Computed values

r²SCAN on HSE06 geometries run on m-hafnium oxide, complex of substitutional titanium on the hafnium site and substitutional lutetium on the hafnium site, charge +2, spin 3/2, about C1 symmetry, nucleus: Lu with 7 O at 2.14 to 2.29 Å, part of the defect, 3.89 Å from the atom with the most spin finished: local spin population from Voronoi analysis = 0.008 electrons